Relaxed structures from a DFT study of the aqueous cleavage of the Si-Ge bond of SiH2(GeH3)-GeH3 (a cluster model of SiGe) by F⁻; 4 further explicit waters

They can include metastable forms and fragments. Learned potentials proposed many of the starting structures.

The reactants' complex (1 F, 2 Ge, 16 H, 4 O and 1 Si atoms, charge -1, singlet), relaxed in B3LYP-D4 in a continuum of water:
24
pbc="F F F"
Ge 0.884 -1.956 -1.578
Si 1.818 -0.191 -0.268
Ge 1.899 1.821 -1.555
F -2.155 -0.703 1.285
O -0.981 0.957 2.878
O -0.915 2.797 0.733
O -2.068 0.766 -0.835
O -1.167 -3.068 1.676
H -0.548 -1.611 -2.035
H 0.825 -3.284 -0.789
H 1.741 -2.194 -2.839
H 3.203 -0.566 0.131
H 1.025 0.004 0.972
H 0.53 2.132 -2.191
H 2.925 1.656 -2.698
H 2.329 3.033 -0.703
H -0.078 0.624 2.989
H -1.43 0.281 2.291
H -0.88 2.251 1.55
H -1.28 2.169 0.071
H -1.487 0.328 -1.475
H -2.102 0.147 -0.049
H -0.552 -3.238 0.947
H -1.536 -2.158 1.493

The products' complex (1 F, 2 Ge, 16 H, 4 O and 1 Si atoms, charge -1, singlet), relaxed in B3LYP-D4 in a continuum of water:
24
pbc="F F F"
Ge 0.248 -0.166 2.81
Si -1.375 0.458 1.144
Ge 0.501 -2.976 -0.48
F -2.509 -0.728 1.857
O 2.01 0.68 -0.773
O 0.772 0.767 -3.293
O -1.185 2.41 -2.1
O -0.247 1.664 0.316
H -0.043 0.523 4.173
H 1.714 0.209 2.471
H 0.255 -1.684 3.128
H -2.343 1.544 1.475
H -1.443 -0.268 -0.151
H 1.197 -4.308 -0.819
H -0.782 -3.257 0.319
H 0.153 -2.235 -1.782
H 1.45 -2.112 0.368
H 2.12 -0.213 -0.411
H 0.024 1.331 -2.998
H 1.288 0.646 -2.465
H -2.094 2.078 -2.152
H -0.876 2.168 -1.184
H -0.031 2.434 0.864
H 1.195 1.035 -0.32

An intermediate (1 F, 2 Ge, 16 H, 4 O and 1 Si atoms, charge -1, singlet), relaxed in B3LYP-D4 in a continuum of water:
24
pbc="F F F"
Ge 3.327 -0.619 -0.592
Si 0.962 -0.429 -1.553
Ge 0.17 -2.05 0.021
F -0.697 -0.222 -2.282
O -2.976 -0.185 1.389
O -0.701 2.835 0.392
O -2.509 1.275 -0.952
O -0.688 0.973 2.418
H 4.035 -2.022 -0.58
H 4.401 0.255 -1.338
H 3.538 -0.157 0.895
H 1.47 -0.884 -2.876
H 0.984 1.023 -1.221
H 0.877 -3.408 -0.22
H -1.354 -2.346 0.011
H 0.533 -1.649 1.473
H -2.737 -1.096 1.154
H -2.755 0.725 -0.171
H -1.363 2.335 -0.153
H 0.126 2.761 -0.109
H -1.891 0.71 -1.468
H -0.6 1.667 1.716
H -2.164 0.176 1.826
H 0.013 0.332 2.221

An intermediate (1 F, 2 Ge, 16 H, 4 O and 1 Si atoms, charge -1, singlet), relaxed in B3LYP-D4 in a continuum of water:
24
pbc="F F F"
Ge 0.357 2.499 0.766
Si 0.715 0.311 1.651
Ge -2.798 0.024 1.282
F 2.357 0.048 1.411
O 0.628 0.595 -2.57
O 2.477 -1.033 -1.318
O 0.455 -2.914 -1.158
O -1.467 -1.047 -1.771
H -0.18 3.435 1.866
H -0.665 2.47 -0.387
H 1.676 3.097 0.226
H 0.597 0.199 3.122
H 0.145 -0.834 0.921
H -2.914 -1.096 2.427
H -1.427 0.631 1.929
H -3.712 1.081 2.073
H 0.62 1.48 -2.176
H 1.353 0.108 -2.105
H 2.657 -0.717 -0.417
H 1.817 -1.761 -1.203
H -0.302 -2.295 -1.322
H 0.329 -3.227 -0.25
H -1.916 -0.691 -0.969
H -0.804 -0.363 -2.029

An intermediate (1 F, 2 Ge, 16 H, 4 O and 1 Si atoms, charge -1, singlet), relaxed in B3LYP-D4 in a continuum of water:
24
pbc="F F F"
Ge -0.519 -0.598 1.868
Si -2.359 -0.148 0.403
Ge 0.715 -3.016 -1.136
F -3.417 -1.297 1.101
O 0.978 0.253 -1.822
O 0.244 3.008 1.007
O 2.466 1.905 -0.168
O -1.178 1.349 -0.592
H -0.727 0.15 3.209
H 0.859 -0.175 1.327
H -0.447 -2.103 2.216
H -3.2 1.033 0.695
H -2.379 -0.714 -0.961
H -0.72 -3.598 -0.731
H 1.071 -4.23 -2.122
H 1.47 -3.653 0.124
H 1.085 0.345 -2.782
H 0.94 -0.738 -1.651
H 0.205 3.948 0.777
H 1.106 2.685 0.64
H 2.966 1.359 0.457
H 2.013 1.261 -0.763
H -0.749 2.015 0.009
H -0.424 0.957 -1.106
